{"formula": "Al2 F7 In1", "sg": "Pmc21", "xc": "r2SCAN", "volume [Å³/atom]": 12.5}